DFT results

* FrNiI3 (space group P63/mmc, No. 194): r²SCAN+U+rVV10 field gradient Vzz (Fr) 8.44 ×10²¹ V/m², field gradient's asymmetry (Fr) 0.01, field gradient Vzz (Ni) 0.41 ×10²¹ V/m², field gradient's asymmetry (Ni) 0.11, quadrupole coupling size (Ni) 1.60 MHz, highest NQR line (Ni) 0.800 MHz
* RbMgHF2 (space group P4/mmm): r²SCAN electron mass (in the ab plane) 1.4 m_e, electron mass (along c) 0.47 m_e
* RbC2N2I3 (space group Pmmn, No. 59): r²SCAN+rVV10 elastic constant (C11) 16.7 GPa, elastic constant (C12) 3.8 GPa, elastic constant (C13) 4.3 GPa, elastic constant (C22) 32.7 GPa, elastic constant (C23) 11.9 GPa, elastic constant (C33) 18.9 GPa
* BaS4O13 (space group C2/c, No. 15): r²SCAN electrons per atom (filled shells, Ba 5p) 6.0, band centre from the valence band top (filled shells, Ba 5p) -9.82 eV, electrons per atom (filled shells, S 3p) 1.3, band centre from the valence band top (filled shells, S 3p) -6.11 eV, electrons per atom (filled shells, O 2p) 4.7, band centre from the valence band top (filled shells, O 2p) -2.96 eV
* Ca2CuSi (space group Amm2, No. 38): r²SCAN calculated band gap 0.00 eV
* Li5Cr2V3O10 (space group P-1, No. 2): r²SCAN+U largest spin moment within a sphere 2.34 μB
* double perovskite LiBa2ReO6 (space group Fm-3m, No. 225): r²SCAN shear modulus 48.9 GPa, Young's modulus 125 GPa, Poisson ratio 0.28, density 6.99 g/cm³, hydrostatic bulk modulus 94.4 GPa, universal anisotropy index 0.98
* CoAs2Te2O10 (space group P-1, No. 2): r²SCAN+U shifted to the HSE06 gap onset of direct absorption at 1 per μm 3.65 eV, calculated onset above band gap 0.14 eV, onset of direct absorption at 10 per μm 4.18 eV, direct absorption at 589 nm 0.00 per μm, efficiency of an ideal solar cell 0.5 μm thick by direct absorption 0.7 %